Calculated properties

Task: estimate the PBEsol result for Li4BaSb2 (space group #166) (remark: doubtful).
Answer: mean electronic relative permittivity 10.09, mean lattice thermal conductivity at 300 K 2.820 W/(m K), lattice thermal conductivity across the c axis at 300 K 3.188 W/(m K), lattice thermal conductivity along the c axis at 300 K 2.086 W/(m K), mean lattice thermal conductivity at 300 K with a single isotope of each element 2.845 W/(m K) and long-wavelength refractive index (mean over directions) 3.176

Task: estimate the PBEsol result for Y2Si3 (space group #43) (lattice parameters set to Sc2Si3 values).
Answer: density of states within about 0.2 eV of the Fermi level 0.316 states/eV per atom

Task: estimate the HSE06 result for Na2YAgI6 (space group #146).
Answer: formation energy -1.36 eV per atom

Q: What does HSE12 give for Hf3WO8 (space group #71) (remark: doubtful)?
A: The calculated smallest direct gap is 1.446 eV.

Task: estimate the PBEsol result for D019 Fe3Ga (biaxially strained by +1.6% in the (10-10) plane).
Answer: lattice constant c 4.178 Å, density 8.371 g/cm³, mean distance to the nearest neighbour 2.456 Å, shortest distance from Fe to its first shell of neighbours 2.431 Å, longest distance from Fe to its first shell of neighbours 2.696 Å and strain normal to the (10-10) plane -1.272 %

Task: estimate the rigid-ion Morse (force field) result for Ni2GeO4 (space group #227) (biaxially strained by +2% in the (001) plane).
Answer: energy relative to the unstrained cell 6.566 meV/atom and mean in-plane stress, positive in tension 5.009 GPa

Task: estimate the MACE-MPA-0 (machine-learned potential) result for NaBaSrO6I (space group #146).
Answer: volume 18.5 Å³ per atom

Q: What does PBEsol give for Ba2Bi2S5 (space group #12)?
A: The mean electronic relative permittivity is 9.812 and the long-wavelength refractive index (mean over directions) is 3.132.

Q: What does AM05 give for TaWMo2As4 (space group Pmm2) (remark: doubtful: it includes the strain energy of another functional's geometry)?
A: The formation energy is -0.26 eV per atom.

Task: estimate the LDA result for Y3AsTe2 (space group P-3m1).
Answer: formation energy -1.53 eV per atom

Task: estimate the PBEsol result for Ag2CaSrCl6 (space group #146).
Answer: electron effective mass 0.40 electron masses

Q: What does SevenNet-l3i5 (machine-learned potential) give for Ti2RuNiAl2 (space group #187)?
A: The bulk modulus is 160 GPa.